Calculated properties

tetragonal MnCoNi2 (P4/mmm, tetragonal) by r2SCAN → length of lattice vector a 3.626 Å, c-axis lattice parameter 3.470 Å
monoclinic Mo2S2SeTe (Pm, monoclinic) by r2SCAN+D3(BJ) → length of lattice vector a 5.675 Å, lattice parameter b 3.295 Å, c-axis lattice parameter 6.905 Å, crystal density 6.238 g/cm³, mean nearest-neighbour (NN) spacing 2.471 Å, conventional-cell β 107.5 degrees